| Formula | Space group | System | Method | Remark | Result |
|---|---|---|---|---|---|
| Y2Se3 | P2_1/m | - | PET-OMAD-S (machine-learned potential) | doubtful | lattice thermal conductivity (κxx + κyy + κzz)/3 at 300 K 2.594 W/mK; κl,avg (300 K, no isotope scattering) 2.621 W/mK |
| BaSr3O4 | Pm-3m | at 8 GPa | DFT (PBEsol) | doubtful: two programs disagree under PBEsol | lattice thermal conductivity (κxx + κyy + κzz)/3 at 300 K 6.949 W/mK; κl,avg (300 K, no isotope scattering) 6.968 W/mK |
| CdZn2O3 | P63mc | - | PET-MAD-S 1.6 (machine-learned potential) | - | lattice thermal conductivity (κxx + κyy + κzz)/3 at 300 K 13.63 W/mK; lattice contribution to the thermal conductivity normal to the c axis at 300 K 15.49 W/mK; lattice thermal conductivity parallel to c (300 K) 9.907 W/mK; κl,avg (300 K, no isotope scattering) 14.49 W/mK |
| CuLaO2 | P6_3/mmc | - | DFT (PBEsol) | doubtful: two programs disagree under PBEsol | lattice thermal conductivity (κxx + κyy + κzz)/3 at 300 K 11.34 W/mK; lattice contribution to the thermal conductivity normal to the c axis at 300 K 11.24 W/mK; lattice thermal conductivity parallel to c (300 K) 11.54 W/mK; κl,avg (300 K, no isotope scattering) 11.39 W/mK |